First-principles data

Q: What does rev-vdW-DF2 give for the band of the antisymmetric Mo-Cl stretch of Cl bonded to Mo (mixed with the skeletal bend at Mo bonded to two Cl, N and two O; one mode per cell) at the reacting site after the step O-MoOCl3* + NH3 → O-MoOCl2(NH2)* + HCl (earlier: MoOCl4 binds at O-H and loses Cl as HCl) on (101)-oriented alpha-cristobalite SiO$_2$ with 4.9 Q3 Si-OH surface sites per nm² (1.6 nm² cell) (remark: such values missed their lab check in r2SCAN+rVV10; the product may have lower forms; less sure, as it couples to atoms that were held)?
A: The harmonic frequency ω is 297 cm^-1.

Q: What does r2SCAN+rVV10 give for the band of the Si-H stretch of SiH bonded to two Si and Sn (one mode per cell) at the reacting site before the step H* + H* → H2(g) (at neighbouring atoms of two dimers in one row (Si-H and Sn-H)) on H-covered Si(001)-2×1 (2.4 nm² cell)?
A: The harmonic frequency ω is 2159 cm^-1, the anharmonic frequency (Morse estimate) is 2078 cm^-1 and the vibrational wavenumber in the harmonic approximation with hydrogen exchanged for deuterium is 1553 cm^-1.